{"formula": "LaCu9Al2", "sg": "I41/amd", "xc": "r2SCAN meta-GGA", "field gradient Vzz (La) [×10²¹ V/m²]": 1.01, "field gradient's asymmetry (La)": 0.00, "quadrupole coupling size (La) [MHz]": 5.05, "highest NQR line (La) [MHz]": 1.08, "field gradient Vzz (Al) [×10²¹ V/m²]": 1.35, "field gradient's asymmetry (Al)": 0.86}
{"formula": "YZr₅Zn₆", "sg": "Immm, no. 71", "xc": "r2SCAN meta-GGA", "field gradient Vzz (Y) [×10²¹ V/m²]": 0.82, "field gradient's asymmetry (Y)": 0.89}
{"formula": "Ba₆In₂OF", "sg": "Fm3̄m, no. 225", "xc": "r²SCAN+rVV10", "field gradient Vzz (Ba) [×10²¹ V/m²]": -1.56, "field gradient's asymmetry (Ba)": 0.00, "quadrupole coupling size (Ba) [MHz]": 8.91, "highest NQR line (Ba) [MHz]": 4.45, "field gradient Vzz (In) [×10²¹ V/m²]": 0.00, "field gradient Vzz (O) [×10²¹ V/m²]": 0.00}
{"formula": "Lu₂FeTiO₆", "sg": "P1̄, no. 2", "xc": "r²SCAN+U", "field gradient Vzz (Lu) [×10²¹ V/m²]": 32.4, "field gradient's asymmetry (Lu)": 0.13, "quadrupole coupling size (Lu) [MHz]": 2735, "highest NQR line (Lu) [MHz]": 585, "field gradient Vzz (Fe) [×10²¹ V/m²]": 15.6, "field gradient's asymmetry (Fe)": 0.20}
{"formula": "NaInTa(PO₄)₃", "sg": "R3c, no. 161", "xc": "r2SCAN meta-GGA", "field gradient Vzz (Na) [×10²¹ V/m²]": -0.70, "field gradient's asymmetry (Na)": 0.00, "quadrupole coupling size (Na) [MHz]": 1.76, "highest NQR line (Na) [MHz]": 0.879, "field gradient Vzz (In) [×10²¹ V/m²]": 2.69, "field gradient's asymmetry (In)": 0.00}
{"formula": "FeNi₂", "sg": "C2/m, no. 12", "xc": "r2SCAN meta-GGA", "field gradient Vzz (Fe) [×10²¹ V/m²]": 0.80, "field gradient's asymmetry (Fe)": 0.78}
{"formula": "LaPdSiN", "sg": "P4/nmm, no. 129", "xc": "r2SCAN meta-GGA", "field gradient Vzz (N) [×10²¹ V/m²]": -1.43, "field gradient's asymmetry (N)": 0.00, "quadrupole coupling size (N) [MHz]": 0.707, "highest NQR line (N) [MHz]": 0.530}
{"formula": "Cs₂PbCo₃F₁₂", "sg": "P1̄, no. 2", "xc": "r²SCAN+U", "field gradient Vzz (Cs) [×10²¹ V/m²]": -3.05, "field gradient's asymmetry (Cs)": 0.79, "quadrupole coupling size (Cs) [MHz]": 0.253, "highest NQR line (Cs) [MHz]": 0.051, "field gradient Vzz (Pb) [×10²¹ V/m²]": -24.0, "field gradient's asymmetry (Pb)": 0.55}
{"formula": "CsAg₂Br₂Cl", "sg": "Cmcm, no. 63", "xc": "r²SCAN+rVV10", "field gradient Vzz (Br) [×10²¹ V/m²]": 18.9, "field gradient's asymmetry (Br)": 0.77, "quadrupole coupling size (Br) [MHz]": 141, "highest NQR line (Br) [MHz]": 77.3, "field gradient Vzz (Cl) [×10²¹ V/m²]": 4.42, "field gradient's asymmetry (Cl)": 0.45}
{"formula": "Y₃AgAu", "sg": "Cmcm, no. 63", "xc": "r2SCAN meta-GGA", "field gradient Vzz (Ag) [×10²¹ V/m²]": -2.53, "field gradient's asymmetry (Ag)": 0.07}
{"formula": "Y₂ZnO₄", "sg": "Fd3̄m, no. 227", "xc": "r2SCAN meta-GGA", "field gradient Vzz (Y) [×10²¹ V/m²]": 1.06, "field gradient's asymmetry (Y)": 0.00, "field gradient Vzz (Zn) [×10²¹ V/m²]": 0.00, "field gradient Vzz (O) [×10²¹ V/m²]": 5.67, "field gradient's asymmetry (O)": 0.00, "quadrupole coupling size (O) [MHz]": 3.51}
{"formula": "Cu₃SbSe₄", "sg": "P4̄3m, no. 215", "xc": "r2SCAN meta-GGA", "field gradient Vzz (Cu) [×10²¹ V/m²]": 2.26, "field gradient's asymmetry (Cu)": 0.00, "quadrupole coupling size (Cu) [MHz]": 12.0, "highest NQR line (Cu) [MHz]": 6.02, "field gradient Vzz (Sb) [×10²¹ V/m²]": 0.00, "field gradient Vzz (Se) [×10²¹ V/m²]": 34.5}
{"formula": "SrCu2GeS4", "sg": "Pmn21", "xc": "r2SCAN meta-GGA", "field gradient Vzz (Sr) [×10²¹ V/m²]": -5.62, "field gradient's asymmetry (Sr)": 0.67, "quadrupole coupling size (Sr) [MHz]": 41.5, "highest NQR line (Sr) [MHz]": 6.65, "field gradient Vzz (Cu) [×10²¹ V/m²]": 2.56, "field gradient's asymmetry (Cu)": 0.37}
{"formula": "PuI₂Cl₆", "sg": "C2/c, no. 15", "xc": "r²SCAN+rVV10", "field gradient Vzz (I) [×10²¹ V/m²]": 190, "field gradient's asymmetry (I)": 0.01, "quadrupole coupling size (I) [MHz]": 3163, "highest NQR line (I) [MHz]": 949}
{"formula": "Gd3YV4O16", "sg": "C222", "xc": "r2SCAN meta-GGA", "field gradient Vzz (Y) [×10²¹ V/m²]": 3.77, "field gradient's asymmetry (Y)": 0.13}
{"formula": "Sr₂TlSi₂", "sg": "Cmmm, no. 65", "xc": "r2SCAN meta-GGA", "field gradient Vzz (Sr) [×10²¹ V/m²]": -2.07, "field gradient's asymmetry (Sr)": 0.64, "quadrupole coupling size (Sr) [MHz]": 15.3, "highest NQR line (Sr) [MHz]": 2.46, "field gradient Vzz (Tl) [×10²¹ V/m²]": 20.1, "field gradient's asymmetry (Tl)": 0.63}
{"formula": "KBa2Bi2O7", "sg": "I4mm", "xc": "r2SCAN meta-GGA", "field gradient Vzz (K) [×10²¹ V/m²]": -0.69, "field gradient's asymmetry (K)": 0.00, "quadrupole coupling size (K) [MHz]": 1.01, "highest NQR line (K) [MHz]": 0.504}
{"formula": "SrPd₃Hf₄O₁₂", "sg": "Im3̄, no. 204", "xc": "r2SCAN meta-GGA", "field gradient Vzz (Sr) [×10²¹ V/m²]": 0.00, "field gradient Vzz (Hf) [×10²¹ V/m²]": -8.47, "field gradient's asymmetry (Hf)": 0.00, "quadrupole coupling size (Hf) [MHz]": 690, "highest NQR line (Hf) [MHz]": 148, "field gradient Vzz (O) [×10²¹ V/m²]": 7.08}
{"formula": "Sr₄NiCoFe₂O₁₂", "sg": "Cm, no. 8", "xc": "r²SCAN+U", "field gradient Vzz (Ni) [×10²¹ V/m²]": 0.33, "field gradient's asymmetry (Ni)": 0.12, "quadrupole coupling size (Ni) [MHz]": 1.29, "highest NQR line (Ni) [MHz]": 0.647, "field gradient Vzz (Co) [×10²¹ V/m²]": 10.5, "field gradient's asymmetry (Co)": 0.02}
{"formula": "Ca₂InSbO₆", "sg": "C2/m, no. 12", "xc": "r2SCAN meta-GGA", "field gradient Vzz (Ca) [×10²¹ V/m²]": -2.89, "field gradient's asymmetry (Ca)": 0.52, "quadrupole coupling size (Ca) [MHz]": 2.85, "highest NQR line (Ca) [MHz]": 0.594, "field gradient Vzz (In) [×10²¹ V/m²]": -2.71, "field gradient's asymmetry (In)": 0.98}
{"formula": "CaTiAs", "sg": "P4/nmm, no. 129", "xc": "r2SCAN meta-GGA", "field gradient Vzz (Ca) [×10²¹ V/m²]": -1.29, "field gradient's asymmetry (Ca)": 0.11, "quadrupole coupling size (Ca) [MHz]": 1.28, "highest NQR line (Ca) [MHz]": 0.273, "field gradient Vzz (Ti) [×10²¹ V/m²]": 2.36, "field gradient's asymmetry (Ti)": 0.28}
{"formula": "Ag₂GaAl", "sg": "Pmm2, no. 25", "xc": "r2SCAN meta-GGA", "field gradient Vzz (Ga) [×10²¹ V/m²]": -3.25, "field gradient's asymmetry (Ga)": 0.24, "quadrupole coupling size (Ga) [MHz]": 13.4, "highest NQR line (Ga) [MHz]": 6.79, "field gradient Vzz (Al) [×10²¹ V/m²]": -1.46, "field gradient's asymmetry (Al)": 0.87}
{"formula": "CaBiRuO₆", "sg": "P3̄1c, no. 163", "xc": "r2SCAN meta-GGA", "field gradient Vzz (O) [×10²¹ V/m²]": -7.66, "field gradient's asymmetry (O)": 0.88, "quadrupole coupling size (O) [MHz]": 4.74, "highest NQR line (O) [MHz]": 1.28}
{"formula": "Na4Ca2TiAs4", "sg": "Cc", "xc": "r²SCAN+rVV10", "field gradient Vzz (Ti) [×10²¹ V/m²]": 0.94, "field gradient's asymmetry (Ti)": 0.91, "quadrupole coupling size (Ti) [MHz]": 5.64, "highest NQR line (Ti) [MHz]": 1.10}